Computed values

compound, case, method, remark, result
"Si–N bond cleavage by H2O, aided by H2PO4⁻(aq), in the Si(NHSiH3)2F-NHSiH3 cluster model of silicon nitride", "plus 3 explicit H2O, etchant conc. 1 M, proceeding associatively", PBE0-D3(BJ)/SMD//B3LYP-D4, this method missed its lab check, "G(INT3, adduct) − G(separated reactants) at 25 °C 7.1 kJ mol⁻¹; Gibbs free energy of the fourth intermediate (adduct) relative to the separated reactants at 25 °C 12.0 kJ mol⁻¹; Gibbs free energy of the fourth transition state (Si-N bond cleavage) relative to the separated reactants at 25 °C 20.4 kJ mol⁻¹; ΔG_PC relative to isolated reactants (T = 25 °C) -0.4 kJ mol⁻¹"
"aqueous cleavage of the Si-O bond of Si-OH at a corner of the cage Si4O6, whose other corners bear H (a cluster model of SiO2) by HF", "plus 3 explicit H2O, etchant conc. 1 M, proceeding associatively", r2SCAN-D4/SMD//B3LYP-D4, this method missed its lab check, "G(INT3, adduct) − G(separated reactants) at 25 °C 13.1 kJ mol⁻¹; ΔG(separated reactants → TS4) at 25 °C (H transfer with Si–O bond breaking) 27.6 kJ mol⁻¹"
the aqueous cleavage of the Al-O bond of Al(OH)2(H2O)-OSi(OH)3 (a cluster model of a silicate of Al) by H3PO4, "3 further explicit waters, etchant at 1 mol/L, a path on which the metal first binds the new group", LC-ωPBE-D3(BJ)/SMD//B3LYP-D4, "this method missed its lab check; includes the metal's uptake of water; the metal may hold too few waters; forms with a further bridge, which can be much lower, were left out", "ΔG of INT3 vs. separated reactants (bond intact, new ligand other than H2O on the metal, 25 °C) -16.1 kJ mol⁻¹; Gibbs free energy of the fourth transition state (Al-O bond cleavage) relative to the separated reactants at 25 °C -6.3 kJ mol⁻¹; ΔG_PC relative to isolated reactants (T = 25 °C) -27.0 kJ mol⁻¹"
the aqueous cleavage of the Si-N bond of SiF3-NHSiH3 (a cluster model of silicon nitride) by H2F3⁻, "3 further explicit waters, etchant at 1 mol/L, associative path", PBE0-D3(BJ)/SMD//B3LYP-D4, this method missed its lab check, "G(INT3, adduct) − G(separated reactants) at 25 °C -51.9 kJ mol⁻¹; ΔG(TS4) vs. separated reactants (H transfer, 25 °C) -38.5 kJ mol⁻¹; Gibbs free energy of the fourth intermediate (adduct) relative to the separated reactants at 25 °C -41.4 kJ mol⁻¹; Gibbs energy at 25 °C of the fifth transition state, in which the silicon–nitrogen bond breaks, measured from the separate reactants -14.9 kJ mol⁻¹; ΔG_PC relative to isolated reactants (T = 25 °C) -54.9 kJ mol⁻¹"
the aqueous cleavage of the Si-N bond of Si(NH2)(OH)2-NHSiH3 (a cluster model of silicon nitride) by F⁻, "3 further explicit waters, etchant at 1 mol/L, associative path", LC-ωPBE-D3(BJ)/SMD//B3LYP-D4, this method missed its lab check, "G(INT3, adduct) − G(separated reactants) at 25 °C 51.0 kJ mol⁻¹; ΔG_PC relative to isolated reactants (T = 25 °C) 14.3 kJ mol⁻¹"
wet-etch step in which aqueous HF2⁻ breaks the Si-O bond of SiF2-O in a SiF2O(SiH2O)2 ring model of strained SiO2, "plus 3 explicit H2O, etchant conc. 1 M, proceeding associatively", LC-ωPBE-D3(BJ)/SMD//B3LYP-D4, this method missed its lab check, "G(INT3, adduct) − G(separated reactants) at 25 °C 11.3 kJ mol⁻¹; ΔG(separated reactants → TS4) at 25 °C (H transfer with Si–O bond breaking) 18.1 kJ mol⁻¹; ΔG_PC relative to isolated reactants (T = 25 °C) -25.7 kJ mol⁻¹"
the aqueous cleavage of the Si-N bond of SiF3-NHSiH3 (a cluster model of silicon nitride) by HF with H3PO4, "3 further explicit waters, etchant at 1 mol/L, its parts already together, associative path", r2SCAN-D4/SMD//B3LYP-D4, this method missed its lab check, "G(INT3, adduct) − G(separated reactants) at 25 °C -49.7 kJ mol⁻¹; ΔG_PC relative to isolated reactants (T = 25 °C) -56.1 kJ mol⁻¹"
reaction of the HfO2 model cluster Hf(OH)3-OHf(OH)3 with two molecules of HF in water that breaks the Hf–O bond, "route starting with metal binding of the new group, in 1 M pre-associated etchant with 3 extra explicit solvent waters", r2SCAN-D4/SMD//B3LYP-D4, "this method missed its lab check; includes the metal's uptake of water; the metal may hold too few waters; forms with a further bridge, which can be much lower, were left out", "ΔG of INT3 vs. separated reactants (bond intact, new ligand other than H2O on the metal, 25 °C) -155.3 kJ mol⁻¹; Gibbs free energy of the fourth transition state (Hf-O bond cleavage) relative to the separated reactants at 25 °C -146.0 kJ mol⁻¹; ΔG_PC relative to isolated reactants (T = 25 °C) -180.1 kJ mol⁻¹"